Calculated properties

formula  space group  theory  energy of formation [eV per atom]
Sc2VMoC4  P63/mmc  PBEsol  -0.53